Computed values

1. dissociation of Al(acac)Cl2* into Al(acac)Cl* and Cl* on Al/Ir-terminated IrAl(110), acac: acetylacetonate: rev-vdW-DF2 d(Al–Cl) at the transition state for the bond being cleaved 2.48 angstrom, ν‡ (magnitude of the imaginary frequency, fixed slab) 46 cm-1, q_Bader(ads) at the TS -1.11 e, zero-point energy contribution to the forward activation barrier -0.02 eV
2. the reaction Al(CH3)BrCl* → Al(CH3)Br* + Cl* on Al-terminated Al3Ti(110): rev-vdW-DF2 d(Al–Cl) at the transition state for the bond being cleaved 3.32 angstrom, ν‡ (magnitude of the imaginary frequency, fixed slab) 61 cm-1, q_Bader(ads) at the TS -1.29 e, zero-point energy contribution to the forward activation barrier -0.01 eV
3. Al(C2H5)3Cl* → Al(C2H5)3* + Cl* on Al/Sc-terminated Al3Sc(111): rev-vdW-DF2 (remark: the barrier may be too low, as DFT didn't follow the whole path) d(Al–Cl) at the transition state for the bond being cleaved 3.88 angstrom, ν‡ (magnitude of the imaginary frequency, fixed slab) 23 cm-1, q_Bader(ads) at the TS -0.98 e, zero-point energy contribution to the forward activation barrier -0.02 eV
4. dissociation of adsorbed AlClF into AlF* and Cl* on Al-terminated RuAl(100): rev-vdW-DF2 d(Al–Cl) at the transition state for the bond being cleaved 3.77 angstrom, ν‡ (magnitude of the imaginary frequency, fixed slab) 58 cm-1, q_Bader(ads) at the TS -1.30 e, zero-point energy contribution to the forward activation barrier -0.02 eV
5. AlCl4* → AlCl3* + Cl* on Al/Rh-terminated RhAl(110): rev-vdW-DF2 d(Al–Cl) at the transition state for the bond being cleaved 2.31 angstrom, ν‡ (magnitude of the imaginary frequency, fixed slab) 86 cm-1, q_Bader(ads) at the TS -0.67 e, zero-point energy contribution to the forward activation barrier -0.02 eV
6. AlCl* + H* → Al* + HCl* on Al/Ni-terminated NiAl(110): rev-vdW-DF2 d(Al–Cl) at the transition state for the bond being cleaved 2.72 angstrom, transition-state Cl–H distance for the bond being formed 1.38 angstrom, ν‡ (magnitude of the imaginary frequency, fixed slab) 78 cm-1, q_Bader(ads) at the TS 0.64 e, zero-point energy contribution to the forward activation barrier -0.03 eV
7. the reaction AlHCl* → AlH* + Cl* on Mo(110): rev-vdW-DF2 (remark: further bonds break past the saddle) d(Al–Cl) at the transition state for the bond being cleaved 2.53 angstrom, ν‡ (magnitude of the imaginary frequency, fixed slab) 89 cm-1, q_Bader(ads) at the TS -0.33 e, zero-point energy contribution to the forward activation barrier -0.02 eV
8. elementary step AlCl2* + * → AlCl* + Cl* on Ru(0001): rev-vdW-DF2 d(Al–Cl) at the transition state for the bond being cleaved 2.49 angstrom, ν‡ (magnitude of the imaginary frequency, fixed slab) 67 cm-1, q_Bader(ads) at the TS 0.47 e, zero-point energy contribution to the forward activation barrier -0.01 eV
9. the reaction Al(CH3)Cl2* → Al(CH3)Cl* + Cl* on Ni(111): rev-vdW-DF2 d(Al–Cl) at the transition state for the bond being cleaved 3.41 angstrom, ν‡ (magnitude of the imaginary frequency, fixed slab) 61 cm-1, q_Bader(ads) at the TS 0.18 e, zero-point energy contribution to the forward activation barrier -0.01 eV
10. the reaction AlH2Cl* → AlH2* + Cl* on Al/Co-terminated CoAl(110): rev-vdW-DF2 d(Al–Cl) at the transition state for the bond being cleaved 2.54 angstrom, ν‡ (magnitude of the imaginary frequency, fixed slab) 72 cm-1, q_Bader(ads) at the TS 0.02 e, zero-point energy contribution to the forward activation barrier 0.02 eV